## (10-10)-oriented TaMnGe surface [#189], slab thickness = 22.2 Å
PBEsol+DMFT results
largest paramagnetic-state d-shell local moment at long times: 2.745 μB
max. instantaneous d moment: 3.111 μB

## MoReSn2S8 [#1], Ge substituting for Sn (site 1 of 2), substituted fraction x = 1/6
PBEsol+DMFT results
largest paramagnetic-state d-shell local moment at long times: 0.179 μB
max. instantaneous d moment: 1.768 μB

## (100)-oriented La2Cr2CSi2 surface [#139], slab thickness = 4.0 Å
PBEsol+DMFT results
largest paramagnetic-state d-shell local moment at long times: 3.530 μB
max. instantaneous d moment: 3.752 μB

## Ca3Pd9B2Ge [#164], Al substituting for B, substituted fraction x = 1/4
PBEsol+DMFT results
largest paramagnetic-state d-shell local moment at long times: 0.015 μB
max. instantaneous d moment: 0.674 μB

## Sr3ZrFe2O9 [#164]
PBEsol+DMFT results
largest paramagnetic-state d-shell local moment at long times: 3.803 μB
max. instantaneous d moment: 3.958 μB

## zinc blende gallium phosphide [#216], Ru substituting for Ga, substituted fraction x = 1/27
PBEsol+DMFT results
largest paramagnetic-state d-shell local moment at long times: 0.207 μB
max. instantaneous d moment: 1.411 μB

## Zr2Ti4NbN7 [#71], Mn substituting for Ti (site 1 of 2), 12.5% Mn substitution
PBEsol+DMFT results
largest paramagnetic-state d-shell local moment at long times: 4.501 μB
max. instantaneous d moment: 4.560 μB

## Al4TiGeO10 [#38], Si substituting for Al (site 2 of 2), 25% Si substitution
PBEsol+DMFT results
largest paramagnetic-state d-shell local moment at long times: 0.925 μB
max. instantaneous d moment: 1.400 μB

## MnRhP [#189], As substituting for P (next to 3 Mn and 6 Rh), substituted fraction x = 1/9
PBEsol+DMFT results
largest paramagnetic-state d-shell local moment at long times: 3.345 μB
max. instantaneous d moment: 3.534 μB

## CoPt2 [I4/mmm], (110) surface, 3.8 Å film
PBEsol+DMFT results
largest paramagnetic-state d-shell local moment at long times: 1.882 μB
max. instantaneous d moment: 2.026 μB

## CsCl-type cobalt monosilicide [#221], Nb substituting for Co, 12.5% Nb substitution
PBEsol+DMFT results
largest paramagnetic-state d-shell local moment at long times: 0.253 μB
max. instantaneous d moment: 1.687 μB

## Mn5Al8 [R3m]
PBEsol+DMFT results
largest paramagnetic-state d-shell local moment at long times: 0.761 μB
max. instantaneous d moment: 2.105 μB

## FePd7 [#225]
PBEsol+DMFT results
largest paramagnetic-state d-shell local moment at long times: 3.174 μB
max. instantaneous d moment: 3.262 μB

## (101)-oriented La3Cr2N6 surface [#139], slab thickness = 7.5 Å
PBEsol+DMFT results
largest paramagnetic-state d-shell local moment at long times: 1.446 μB
max. instantaneous d moment: 2.261 μB

## RuCo2AlC [#123], neutral C vacancy defect, 30 atoms per supercell
PBEsol+DMFT results
largest paramagnetic-state d-shell local moment at long times: 0.419 μB
max. instantaneous d moment: 1.506 μB

## Ca2MnPt4Ga3 [#115], neutral Ca-on-Pt antisite (site 2 of 3), 30 atoms per supercell
PBEsol+DMFT results
largest paramagnetic-state d-shell local moment at long times: 3.752 μB
max. instantaneous d moment: 3.861 μB

## MoAlSb [I4mm], (100) surface, 5.2 Å film
PBEsol+DMFT results
largest paramagnetic-state d-shell local moment at long times: 0.318 μB
max. instantaneous d moment: 1.771 μB
mass enhancement factor: 1.138

## HfMn2P2, (100) film, about 8 Å thick (on the ordered crystal's own axes), with Re for the outermost Mn
PBEsol+DMFT results
largest paramagnetic-state d-shell local moment at long times: 0.227 μB
max. instantaneous d moment: 1.822 μB
mass enhancement factor: 1.127

## Mn3GaC [#166]
PBEsol+DMFT results
largest paramagnetic-state d-shell local moment at long times: 2.398 μB
max. instantaneous d moment: 2.919 μB

## Pd2NiF8 [#12]
PBEsol+DMFT results
remark: not the ground state
largest paramagnetic-state d-shell local moment at long times: 1.889 μB
max. instantaneous d moment: 1.920 μB

## La2NiPtO6 [#12]
PBEsol+DMFT results
remark: not the ground state
largest paramagnetic-state d-shell local moment at long times: 1.807 μB
max. instantaneous d moment: 1.868 μB

## Cr2GaC MAX phase [P63/mmc], Ge substituting for C, 1 in 8
PBEsol+DMFT results
largest paramagnetic-state d-shell local moment at long times: 1.043 μB
max. instantaneous d moment: 2.253 μB

## TaWMo2S8 [#6], neutral Mo vacancy defect (site 1 of 2), 24 atoms per supercell
PBEsol+DMFT results
largest paramagnetic-state d-shell local moment at long times: 0.116 μB
max. instantaneous d moment: 1.741 μB

## L10 VIr
PBEsol+DMFT results
largest paramagnetic-state d-shell local moment at long times: 0.311 μB
max. instantaneous d moment: 1.868 μB